Computed values

Task: estimate the r2SCAN result for Zn(SCN)2 (Fdd2).
Answer: computed E_g^dir 4.72 eV